Calculated properties

HSE06 run on Ru2NiSn3 (space group Cmmm), on the lattice of Fe2NiSn3 finished: magnetic moment per atom = 0.3 μB/atom
HSE06 run on TiAu6Zn (space group P4/mmm) (remark: doubtful: it relaxed to a cell whose proportions differ from the given one's by over 8%) finished: magnetic moment per atom = 0.3 μB/atom
HSE06 run on V2ErRb3O8 (space group P-3m1), on the lattice of K3ErV2O8 finished: magnetic moment per atom = 0.2 μB/atom
PBEsol+SOC run on Ni2Au3Ca (space group P6/mmm) finished: magnetic moment per atom = 0.0 μB/atom
OFR2 run on VPd2Cu (space group Fmmm) finished: magnetic moment per atom = 0.0 μB/atom
r2SCAN run on Rh2SrO6 (space group P-31m) finished: magnetic moment per atom = 0.4 μB/atom
r2SCAN run on Ag2MnGeS4 (space group I-4), spins parallel finished: magnetic moment per atom = 0.6 μB/atom
LDA run on LiNi5 (space group R32) finished: magnetic moment per atom = 0.4 μB/atom
TASK run on PrSCl (space group P4/nmm), +2.4% shear strain between [110] and [001] finished: magnetic moment per atom = 0.7 μB/atom
r2SCAN run on Mn3TlF7 (space group Imma) finished: magnetic moment per atom = 0.0 μB/atom
HSE06 run on rutile-type CuF2 (space group P4_2/mnm) (remark: not the ground state) finished: magnetic moment per atom = 0.0 μB/atom
r2SCAN run on TaTiO4 (space group I4_1/a), at 20 GPa finished: magnetic moment per atom = 0.2 μB/atom
mBEEF run on Ti2FeCo (space group P4/mmm), on the lattice of Ti2FeIr (remark: doubtful) finished: magnetic moment per atom = 0.3 μB/atom
HSE06+D3(BJ) run on Sn3V2Se10 (space group P-3m1), at 4 GPa finished: magnetic moment per atom = 0.1 μB/atom
PBEsol run on VW3O8 (space group Immm) finished: magnetic moment per atom = 0.1 μB/atom
PBEsol run on MnBaSb2O8 (space group C2/m), spins parallel finished: magnetic moment per atom = 0.2 μB/atom